Simulation summary

TiFeAl5 (space group P4/mmm) by DFT (r2SCAN) => highest spin moment in any atom-centred sphere 1.36 μ_B
BaSrLaBiO6 (space group Pc) by DFT (r2SCAN) => electron effective mass mn* (density of states) 1.3 m0, effective conduction band density of states (300 K) 3.9e+19 cm^-3, ΔE to next CB 0.00 eV, effective mass of a hole (m*h) 6.5 m0, density-of-states mass md* for holes 8.8 m0, effective density of states for holes at T = 300 K 6.5e+20 cm^-3
Mg7Al3 (space group C2/m) by DFT (r2SCAN) => width of the energy range where the principal components of Re ε differ in sign 0.00 eV, average imaginary part of the interband relative permittivity (800–2500 nm) 69
Mg-Mn-Pd compound MgMn2Pd9 (space group P4/mmm) by DFT (r2SCAN) => bulk modulus B 154 GPa
Cs4IrO4 (space group C2/m) by DFT (r2SCAN) => calculated E_gap 1.0 eV
lanthanum aluminum germanide La2Al3Ge4 (space group Cmce) by DFT (r2SCAN) => number of electrons in occupied 4s states per Ge atom 1.3, normalized first moment of the occupied Ge 4s projected density of states about EF -8.72 eV, number of electrons in occupied 4p states per Ge atom 2.8, normalized first moment of the occupied Ge 4p projected density of states about EF -3.16 eV
Zr3FeIr2ZnAl2 (space group Amm2) by DFT (r2SCAN) => Zr 4d PDOS at EF (states/eV/Zr atom) 0.71, Fe 3d PDOS at EF (states/eV/Fe atom) 1.43, Ir 5d PDOS at EF (states/eV/Ir atom) 0.38, Zn 3d PDOS at EF (states/eV/Zn atom) 0.014, Al 3p PDOS at EF (states/eV/Al atom) 0.36
rubidium copper manganese chloride Rb3CuMn2Cl9 (space group C2/m) by hybrid DFT (HSE06) => calculated E_gap 1.5 eV
Y-Pd-Bi compound YPd2Bi (space group Pmmn) by DFT (r2SCAN) => Y 4d PDOS at EF (states/eV/Y atom) 0.30, Pd 4d PDOS at EF (states/eV/Pd atom) 0.078, Bi 6s PDOS at EF (states/eV/Bi atom) 0.023, Bi 6p PDOS at EF (states/eV/Bi atom) 0.10
cesium yttrium beryllium chloride CsYBe2Cl8 (space group R-3) by r2SCAN+rVV10 => ΔEf -2.2 eV atom⁻¹
Zr-Pd-Ga compound Zr3Pd4Ga4 (space group Immm) by DFT (r2SCAN) => interband imaginary permittivity ε″ at 0.5 eV 77, interband imaginary permittivity ε″ at 0.75 eV 55, interband imaginary permittivity ε″ at 1 eV 40, interband imaginary permittivity ε″ at 1.25 eV 27, interband imaginary permittivity ε″ at 1.5 eV 22, interband imaginary permittivity ε″ at 2 eV 19
Ta2V2AuC3 (space group P63/mmc) by DFT (r2SCAN) => Ta 5d PDOS at EF (states/eV/Ta atom) 0.33, V 3d PDOS at EF (states/eV/V atom) 1.71, Au 5d PDOS at EF (states/eV/Au atom) 0.31, C 2p PDOS at EF (states/eV/C atom) 0.090
barium silver nitride BaAgN (space group C2/m) by r2SCAN+rVV10 => wavelength of the reflectance dip 670 nm, reflectance at the dip 40 %
thallium zinc bromide TlZnBr3 (space group P1) by r2SCAN+rVV10 => effective mass of electrons at an angle of 14° to the crystallographic a axis 0.43 m0, electron effective mass me* at 18° to [01−1] 0.62 m0, electron effective mass me* at 10° to [011] 1.2 m0
calcium rhodium platinum antimonide Ca2RhPt3Sb4 (space group P-4m2) by DFT (r2SCAN) => absorption cross section per unit volume of a small sphere in water from 400 to 700 nm 24 μm²/μm³, absorption cross section per unit volume of a small sphere in water from 700 to 1350 nm 6.6 μm²/μm³
gadolinium aluminum americium oxide Gd3Al4AmO12 (space group Pm) by r2SCAN shifted to the HSE06 gap => index of refraction for b-polarized light (589 nm) 1.93, principal index of refraction at λ = 589 nm with vibration direction 3° from c 1.95, refractive index at 589 nm nearly normal to the bc plane 1.97
BaCoTeO6 (space group C2) by r2SCAN+U => average cobalt spin moment with its induced spin polarisation included 1 μ_B
Ca-Ag-Au compound Ca3Ag8Au (space group R3m) by DFT (r2SCAN) => DOS at the Fermi level 0.39 per eV per atom
rubidium lithium neptunium sulfide Rb2LiNpS4 (space group P2/m) by r2SCAN+rVV10 => magnitude of ms(Np) with SOC 2.17 μ_B, magnitude of ms(S) with SOC 0.10 μ_B
SmHS (space group P-6m2) by DFT (r2SCAN) => average volume per atom 16 A^3/atom
potassium iridium fluoride K3IrF8 (space group I4/mmm) by DFT (r2SCAN) => cohesive energy Ec including the spin-orbit interaction 3.72 eV atom⁻¹
Pd-Zn-Ga-Sn compound Pd4Zn2GaSn (space group P4/mmm) by DFT (r2SCAN) => product of resistivity and electron mean free path along the least favourable axis 9.53 ×10⁻¹⁶ Ω m²
Mg-In-Ga compound Mg8In2Ga3 (space group Cmmm) by DFT (r2SCAN) => product of resistivity and electron mean free path along the least favourable axis 18.5 ×10⁻¹⁶ Ω m²
scheelite-type CaZnF4 by DFT (r2SCAN) => ∂Eg/∂p 53.8 meV/GPa, calculated slope of Eg versus the natural logarithm of volume -4.18 eV, calculated derivative of the smallest direct gap with respect to ln V -4.27 eV, inverse volume compressibility 77.8 GPa
scandium gallium tin nitride Sc4GaSnN2 (space group P-6m2) by DFT (r2SCAN) => ⟨q_Bader⟩(Sc) 1.61 e, ⟨q_Bader⟩(Ga) -1.28 e, ⟨q_Bader⟩(Sn) -1.12 e, ⟨q_Bader⟩(N) -2.01 e
C8H20ClCrNO3 (space group C2) by hybrid DFT (HSE06) => calculated minimum direct energy gap 4.65 eV, calculated E_gap with SO coupling 4.62 eV
V-Ru-Ir-Al compound VRuIrAl (space group F-43m) by DFT (r2SCAN) => density of states at the Fermi energy including spin-orbit interaction 0.64 per eV per atom, cohesive energy Ec including the spin-orbit interaction 5.91 eV atom⁻¹
Rh-In-Sn compound RhInSn2 (space group Cmcm) by DFT (r2SCAN) => average volume per atom 22 A^3/atom
CsB9H14 (space group P-1) by DFT (r2SCAN) => minimum boron–hydrogen bond distance d_min 1.19 Å, minimum cesium–hydrogen bond distance d_min 2.87 Å
cesium rubidium scandium bromide Cs3RbSc2Br9 (space group P-3m1) by r2SCAN+rVV10 => average volume per atom 37 A^3/atom
RbNaZn3O4 (space group Cm) by DFT (r2SCAN) => principal EFG component Vzz at the Rb site -3.29 ×10²¹ V/m², asymmetry parameter of the electric field gradient at Rb 0.29, absolute value of the nuclear quadrupole coupling constant of rubidium 10.6 MHz, highest ν_NQR(Rb) 5.38 MHz, principal EFG component Vzz at the Na site 2.18 ×10²¹ V/m², asymmetry parameter of the electric field gradient at Na 0.56
barium copper iron fluoride Ba2CuFe2F14 (space group P-1) by r2SCAN+U => convex hull distance ΔE_hull 54 meV atom⁻¹, density ρ 4.38 g cm⁻³